DFT results

Si0.5Ge0.5(100)-(2×1) with its dimer atoms each bearing one H, etch step H2O2(g) → H2O (near the surface, with no covalent bond to it) + O (on its neighbour Ge and the site's own Si), with the surface's Ge-Si parted (the first reaction of H2O2 near the Si-Ge dimer bond of (*Ge)2(*GeH)SiH), at a site where one Si atom starts bonded to H at 1.49, Ge at 2.38, Ge at 2.39, Ge at 2.44 Å, 1.22 nm² cell
functional: transition-state theory on rev-vdW-DF2//r2SCAN+rVV10
remark: r2SCAN+rVV10 missed its lab check on barriers; another bond may react more easily; one random arrangement of the alloy
log10 of the pseudo-first-order rate constant in s⁻¹ per free site, from the gas at 1 Torr and 25 °C: -2.6
log10 of the pseudo-first-order rate constant in s⁻¹ per free site, from the gas at 1 Torr and 250 °C: -0.4
log10 of the pseudo-first-order rate constant in s⁻¹ per free site, from the gas at 1 Torr and 600 °C: 1.0
log10 of the rate constant (s⁻¹) from the adsorbed state at 25 °C: 4.1
log10 of the rate constant (s⁻¹) from the adsorbed state at 250 °C: 7.5

SiO2/Si(001) (model 2), Si dangling bond (backed by three Si, a centre of the Pb family) near the interface, 1.1 Å into the Si from interface 1, total charge 0, reaction: Si-H → H in one of that atom's back bonds
functional: HISS + transition-state theory with a kT/h prefactor
remark: one path at one site in one model; the same calculation in HSE06 missed its lab check
base-10 logarithm of the zero-point-corrected forward rate in s⁻¹ at 125 °C: -10.0
base-10 logarithm of the zero-point-corrected forward rate in s⁻¹ at 400 °C: -0.4
decadic logarithm of the ZPVE-corrected rate constant of the reverse reaction in s⁻¹ at 125 °C: 9.6
decadic logarithm of the ZPVE-corrected rate constant of the reverse reaction in s⁻¹ at 400 °C: 11.2

Si(001) 2×1 surface without co-adsorbates, reaction In(CH3)2* → InCH3* + CH3* (decomposition of an adsorbed fragment; the group's CH3 moves to a surface Si atom that is three or more bonds from its site, and its In atom bonds to a surface Si atom that is two bonds from its site) at the two atoms of one dimer (Si-In(CH3)2 and Si-CH3), 2.36 nm² cell
functional: r2SCAN+rVV10
remark: the path was followed in a higher electronic state; the surface rearranged as it relaxed
change in zero-point energy on reaction: 0.04 eV

the gas-phase dissociation BH2⁻ → BH⁻ + H
functional: ωB97M-V//ωB97X-D3(BJ)
remark: not checked against measurements; a ground state's spin is unsure
dissociation energy at 0 K: 3.59 eV

wurtzite GaN with Sr on 12.5% of the cation sites and Zr on 12.5% of the cation sites, stress-free, one quasi-random Ga36Sr6Zr6N48 cell
functional: r2SCAN+rVV10
Q_Bader(Ga), mean: 1.63 e
Q_Bader(Zr), mean: 2.28 e
Q_Bader(Sr), mean: 1.44 e
Q_Bader(N), mean: -1.69 e

reaction HI* → H* + I* on Al-terminated θ-CuAl2(001) precovered with 13.7 O per nm², 1.46 nm² cell
functional: harmonic transition-state theory on optB88-vdW//rev-vdW-DF2
remark: the same calculation in rev-vdW-DF2 missed its lab check on clean surfaces' barriers; the surface itself rearranges; the layer rearranges into a lower form than its reference; the layer has a lower arrangement that the search missed; the barrier may be far too high, as the path may not begin at the reactant's lowest pose; the saddle has no imaginary mode on a rigid slab; counts from the reactant's rearranged layer; the top may be too high, as its layer is in a higher form than the reactant's; may include a further rebuilding of the surface; the saddle is mainly another motion than the bond's breaking
log10 of the reverse rate coefficient in s⁻¹ per surface site at 300 °C, for unit coverages of the reacting species: -20.8

monoclinic zirconia, aluminum substituting for zirconium, charge -1
functional: r²SCAN
average Bader charge of 2 Zr atoms 3.4 Å from the defect center: 2.66 e
q_Bader(O) for one atom 3.5 Å from the defect center: -1.30 e
average Bader charge of 2 Zr atoms 3.6 Å from the defect center: 2.66 e
q_Bader(O) for one atom 3.7 Å from the defect center: -1.29 e
q_Bader(Zr) for one atom 3.8 Å from the defect center: 2.65 e

a free-standing (100) film of 6 cation layers cut from antipolar orthorhombic (Pbca) HfO2, indexed on a 10.0 × 5.2 × 5.0 Å cell, with 2 NH3 taken up on each face per 26 Å² cell
functional: PBEsol on r2SCAN+rVV10 geometries
remark: not checked against measurements
surface energy σ (mean of both faces, relative to the crystal and free NH3 at 0 K): 0.57 J/m^2
energy with respect to the bulk monoclinic (P21/c) phase and isolated NH3 at 0 K: 197.2 meV per cation
bulk energy difference ΔE, parent phase minus monoclinic (P21/c) phase: 42.3 meV per cation
ΔE per adsorbed NH3 with respect to the clean film (negative when adsorption is favored): -1.134 eV

melt-quenched amorphous InGaZnO4 (quench rate 3 K/ps), Zn atom (bonded to 4 O; 2.81 Å from the defect) at interstitial H (charge -1; as a hydroxyl; nearest metals Ga at 2.4 Å, Zn at 2.5 Å, Ga at 2.5 Å, Zn at 2.7 Å and Zn at 2.8 Å)
functional: r²SCAN
remark: not checked against measurements; a learned potential made the glass; it may ionize in a larger cell; metals trap two of the electrons, and in HSE06 such forms are almost never as stable as charge +1; includes a lasting rearrangement of the glass; without the cell's charged background, about 0.2 eV higher per unit of positive charge; with the core hole its sign may differ
initial-state ΔBE(Zn 1s) vs. the Zn mean in the defect-free film: 0.10 eV
Zn 1s binding energy shift in the initial-state approximation, relative to the same atom without the defect: 0.02 eV

a-In–Ga–Zn–O with cation ratio In:Ga:Zn = 1:1:2, O atom (bonded to 1 In, 1 Ga and 1 Zn at 1.84 to 2.12 Å), defect-free, quenched sample 3
functional: r2SCAN with semicore states
remark: such values missed their lab check; a learned potential made the glass
¹⁷O quadrupole coupling C_Q (eQV_zz/h): 3.68 MHz

SiH2N(C(CH3)(NCH3))(CH3) on a (0001)-oriented Ru surface
functional: optB88-vdW//rev-vdW-DF2
remark: the same calculation in rev-vdW-DF2 missed its lab check; some starts fell apart, so it may be short-lived
formation energy (gas-phase reference states: CH4, NH3, SiH4, H2): 0.68 eV

bare Co(0001) slab, reaction CoCp2 → C10H9Co* + H* (by C-H scission; CoCp2 = bis(cyclopentadienyl)cobalt) at a full inhibitor layer of aniline (bound by aniline → C6H6N* + ½ H2; 2.0 per nm²), 1.47 nm² cell
functional: r2SCAN+rVV10
remark: an unconfirmed saddle; the inhibitors move aside, over an unknown barrier
r‡(C–H) for the reacting atoms: 1.58 Å
r‡(H–Co) for the reacting atoms: 1.54 Å
r‡(C–Co) for the reacting atoms: 1.94 Å

a-In–Ga–Zn–O with cation ratio In:Ga:Zn = 2:1:1, In atom (neighbours O at 2.07, 2.09, 2.12, 2.15, 2.33 and 2.39 Å; nearest metal In at 3.33 Å; 2.85 Å from the defect) at interstitial H (charge +1; as a hydroxyl; nearest metals In at 2.6 Å, In at 2.8 Å, In at 2.8 Å, In at 3.0 Å and Ga at 3.1 Å)
functional: HSE06 ΔSCF on r2SCAN geometries
remark: not checked against measurements; a learned potential made the glass; without the cell's charged background, about 0.2 eV higher per unit of positive charge
In 3d core-level shift (CLS) from the mean In binding energy in the pristine film: -0.12 eV

dissociation of adsorbed HI into H and I adatoms on Si-terminated PtSi(011) (lattice constants b < a < c)
functional: RPBE//rev-vdW-DF2
remark: the saddle is mainly another motion than the bond's breaking
apparent activation barrier, referenced to the gas-phase reactant: 0.19 eV

AlMe3 adsorbed on bare AlN(10-10), coverage 1.08 per nm², intact
functional: r2SCAN+rVV10
remark: not checked against measurements; at best metastable, as a reacted form is lower in r2SCAN+rVV10
adsorption energy with respect to half a free trimethylaluminium dimer: -2.46 eV

single gas-phase pair of neutral Ar and Br atoms, lowest electronic state found, head-on collision, by centre-of-mass energy
functional: scalar-relativistic MP2
remark: not checked against measurements
internuclear separation at closest approach for E = 1000 eV: 0.532 Å

gas-phase EI fragmentation RuO4 + e⁻ → [RuO3]⁺ + O + 2e⁻
functional: ωB97M-V//ωB97X-D3(BJ)
remark: not checked against measurements; unsure, as CCSD(T) disagrees; the double hybrid and the other functionals disagree
0 K thermochemical threshold energy: 14.38 eV

gas-phase dissociation HfCl2(OiPr) → HfCl(OiPr) + Cl
functional: B2GP-PLYP-D3(BJ)//ωB97X-D3(BJ)
remark: not checked against measurements; the spin-orbit correction may lower a closed shell slightly too much
bond dissociation energy (BDE) at 0 K: 5.10 eV

the aqueous cleavage of the Zr-N bond of Zr(OH)3-NHZr(OH)3 (a cluster model of the oxidised surface of a nitride of Zr) by acid hydrolysis with H3O⁺, 3 further explicit waters, etchant at 1 mol/L, hydrolysis
functional: LC-ωPBE-D3(BJ)/SMD//B3LYP-D4
remark: this method missed its lab check; no saddle was found, so a constrained structure stands in for it; includes the metal's uptake of water; the metal may hold too few waters; forms with a further bridge, which can be much lower, were left out
G(TS) − ΣG(isolated reactants) for Zr–N bond cleavage at 25 °C: -107.1 kJ mol⁻¹

Ni-site Mn at the coincidence interface of NiAl(110) on O-terminated α-quartz SiO2(0001), one solute atom per 1.74 nm², matched at 15:8 surface cells, rotated by 30°, SiO2 strained by 2.9% and 0.8%
functional: RPBE
remark: the same calculation in r2SCAN missed its lab check; an idealized interface, with no sites tried inside the SiO2; the partner has distorted; the conductor would break within itself first; the fracture surfaces are metastable; the bare oxygen-rich face may have a lower form
Rice-Wang change in work of separation per solute atom, solute on the NiAl fracture surface (negative if embrittling): -0.32 eV

gas-phase reaction Ga(OSiMe3)3 → Ga(OSiMe3)2 + OSiMe3
functional: a collision-limit estimate on ωB97M(2)//PBE0-D3(BJ)
remark: not checked against measurements
log10 of the upper limit to the high-pressure-limit rate constant (s⁻¹) at 200 °C: -29.1
log10 of the upper limit to the high-pressure-limit rate constant (s⁻¹) at 300 °C: -20.3
log10 of the upper limit to the high-pressure-limit rate constant (s⁻¹) at 400 °C: -14.1

an isolated pair of neutral Sr and Bi atoms, lowest electronic state found, head-on collision, by centre-of-mass energy
functional: scalar-relativistic LDA
remark: not checked against measurements
internuclear separation at closest approach for E = 300 eV: 0.993 Å
internuclear separation at closest approach for E = 1000 eV: 0.737 Å
internuclear separation at closest approach for E = 3000 eV: 0.533 Å

Sc-doped wurtzite AlN with Sc on 27.1% of cation sites, stress-free, one quasi-random Al35Sc13N48 cell, uniform polarization reversal through the layered hexagonal structure
functional: LDA
remark: the same calculation in r2SCAN+rVV10 missed its lab check; real films switch at far lower fields
intrinsic coercive field from max. dE/dP along the path, forward switching: 11.9 MV/cm
intrinsic switching field from the maximum slope of the energy path, backward: 11.5 MV/cm

the gas-phase reaction AlH2(SMe) → AlH + MeSH
functional: r2SCAN-D4//PBE0-D3(BJ)
remark: not checked against measurements
reaction enthalpy change, ΔH_rxn (298 K): 246.5 kJ mol⁻¹

gaseous NbMe3, name: trimethylniobium
functional: ωB97M-V//ωB97X-D3(BJ)
ΔE_relax (cation, neutral geometry → cation geometry): -0.58 eV
change in anion energy upon geometry optimization from the neutral structure: -0.31 eV

polar Pca2_1 ZrO2(001) slab between the Zr faces of two ZrN(111) electrodes shorted together, 8 cation planes thick, rock-salt ZrN strained to fit the film, abrupt single-domain model, polarization counted from cubic fluorite, planes counted from the interface that the polarization points away from
functional: r2SCAN+rVV10
remark: not checked against measurements; the electrode is strained by up to 6.2%
out-of-plane polar cation–anion displacement in cation layer 2: 0.25 Å
out-of-plane polar cation–anion displacement in cation layer 3: 0.26 Å
out-of-plane polar cation–anion displacement in cation layer 4: 0.26 Å
out-of-plane polar cation–anion displacement in cation layer 5: 0.26 Å
out-of-plane polar cation–anion displacement in cation layer 6: 0.25 Å
out-of-plane polar cation–anion displacement in cation layer 7: 0.20 Å

Y-doped wurtzite Al0.67Sc0.33N with Y on 8.33% of cation sites, (0001) film at +2% biaxial strain, one quasi-random Al28Sc16Y4N48 cell
functional: GGA-PBEsol
remark: not checked against measurements
open-circuit LA velocity along c, vL^D: 7.75 km s⁻¹

reaction Ni(tmeda)Cl2(g) + 4 SiH3Cl(g) → NiSi(s) + tmeda(g) + 3 SiCl2(g) + 6 H2(g), tmeda: tetramethylethylenediamine
functional: CCSD(T) with measured sublimation enthalpies and rev-vdW-DF2's formation energy of the solid
298 K reaction enthalpy: 3.10 eV

bare TiN(100), reacted Cl2 (split into 2 × Cl (on Ti)), coverage 0.86 per nm²
functional: r2SCAN on r2SCAN+rVV10 geometries
remark: other products may be lower
WF after adsorption: 4.31 eV

bare Mo(110), Mo(CO)6 adsorbed on a full inhibitor layer of 2,2,6,6-tetramethyl-3,5-heptanedione (enol) (bound by Hthd → C11H19O2* + ½ H2; 1.3 per nm²), less one molecule per cell,, 1.54 nm² cell, gas at 10 Pa
functional: transition-state theory on rev-vdW-DF2//r2SCAN+rVV10
remark: not checked against measurements; the adsorbed molecule has taken so much charge that it has all but reacted; with estimated vibrations
log10 of the equilibrium fractional coverage of the molecular (non-dissociated) precursor state at 250 °C, ignoring its reactions: 0.0

perovskite compound BaSnO3, (111) film at 0% biaxial strain, space group Pm-3m, pseudocubic axes a ≤ b ≤ c
functional: r2SCAN+rVV10
remark: not checked against measurements
a-axis length: 4.121 Å
cell length b: 4.121 Å
unit cell parameter c: 4.121 Å
V per formula unit: 69.98 Å^3
average bond angle at anions shared by neighboring octahedra: 180.0 degrees

cobalt disilicide (CoSi2) (#225), unsupported (111) film with a thickness of 3.99 nm, made, 39 atomic layers, both faces Si-terminated and cut 0.77 Å above the next Co layer
functional: PBEsol on rescaled r2SCAN geometries
remark: not checked against measurements
E − E_bulk per atom at 0 K: 0.068 eV per atom
excess energy normalized by the nominal surface area at 0 K: 1.73 J/m^2